Simulation summary

1. Ca3Sc8ThO16 (P21), (011) surface: DFT-r2SCAN surface energy 1.3 J m⁻²